According to r²SCAN, a Zn atom (bonded to 4 O; 3.70 Å from the defect) at an O vacancy (charge +2; the missing O was bonded to 1 In, 1 Ga and 2 Zn; nearest metals Ga at 1.9 Å, In at 2.4 Å, Zn at 2.4 Å, Zn at 2.9 Å and Zn at 3.0 Å) in amorphous indium gallium zinc oxide with an atomic ratio of In:Ga:Zn = 3:1:2 (remark: not checked against measurements; a learned potential made the glass; includes a lasting rearrangement of the glass; without the cell's charged background, about 0.2 eV higher per unit of positive charge; with the core hole its sign may differ) has an initial-state ΔBE(Zn 1s) vs. the Zn mean in the defect-free film of 0.11 eV and a Zn 1s binding energy shift without final-state effects, relative to the same atom in the absence of the defect of 0.03 eV.